Calculated properties

Formula  Space group  Case  Functional  Remark  Substitution energy E_sub [eV]
S3SeSn2  #44  point defect Te_Se, 1 in 4  LDA  doubtful: it includes the strain energy of another functional's geometry  0.60
CsIn2RbTe4  #5  point defect As_Te (site 2 of 2), 1 in 16  GGA-PBE  doubtful: it includes the strain energy of another functional's geometry  1.67
MoO4Ta  #187  point defect Sb_Mo, 1 in 4  r2SCAN+rVV10  doubtful: it includes the strain energy of another functional's geometry  5.86
NiPdSi  #157  point defect Zn_Si (next to 6 Ni and 3 Pd), 1 in 9  r²SCAN  -  1.82
Bi3Te2Se  P3m1  P substituting for Se (site 1 of 2), 1 in 6  PET-OMat-S+D3(BJ) (machine-learned potential)  -  1.01
AuIrSn2Zr2  #160  point defect Fe_Ir, 1 in 4  PET-OMat-S (machine-learned potential)  -  1.47
HgPPt5  #123  point defect Fe_Pt (12-fold site), 1 in 20  MACE-MPA-0 (machine-learned potential)  -  0.58
LuRu2Si2  #139  point defect In_Si, 1 in 10  PET-OMat-S (machine-learned potential)  -  2.75
Ge  -  point defect As_Ge, 1 in 32  MS2  doubtful: it includes the strain energy of another functional's geometry  0.69
Ge2SiSn  #160  point defect Sb_Si (site 2 of 2), 1 in 8  GGA-PBEsol  -  0.39
CaLiSb  #129  point defect Bi_Sb, under +1% of biaxial strain in the (001) plane (on the ordered crystal's own axes), 1 in 8  LDA  doubtful: it includes the strain energy of another functional's geometry  0.32
AgIn  P-6m2  Au substituting for Ag, 1 in 18  GGA-PBE  -  -0.24
LuO4Ta  #13  point defect Ti_Ta, 1 in 4  GGA-PBE  -  2.40
BiCaHg  #216  point defect Cd_Hg, 1 in 8  r²SCAN  doubtful: it includes the strain energy of another functional's geometry  0.12
β-O2Sb  -  point defect Ge_Sb (4-fold site), 1 in 12  r2SCAN+D3(BJ)-ATM  doubtful: it includes the strain energy of another functional's geometry  1.17
cubic CV  -  point defect S_C, 1 in 16  GGA-PBEsol  -  0.30
Bi4S3Se3  Pm  Si substituting for Bi (site 7 of 8), 1 in 16  LDA  -  0.71
CdHgSe2  #156  point defect Au_Cd, 1 in 9  PET-MAD-S 1.6 (machine-learned potential)  -  2.19
gamma-InSe  R3m  Ga substituting for In (site 1 of 2), 1 in 14  PBE+D3(BJ)  doubtful  -0.09
TiMoS3Se  P3m1  As substituting for S (site 3 of 3), 1 in 12  PET-OMAD-S (machine-learned potential)  doubtful: it includes the strain energy of another functional's geometry  2.11
Si4TaTi3  #47  point defect Nb_Ta, 1 in 4  GGA-PBE  -  -0.25
Pt2SSe3  #156  point defect P_S, 1 in 4  r2SCAN+rVV10  doubtful: it includes the strain energy of another functional's geometry  0.33
6R-CaSi2  #166  point defect Sr_Ca, 1 in 8  PBE+D3(BJ)  doubtful: it includes the strain energy of another functional's geometry  0.18
Hg2S2Te3Zn3  #8  point defect Al_Zn (site 1 of 3), 1 in 9  GGA-PBEsol  -  0.67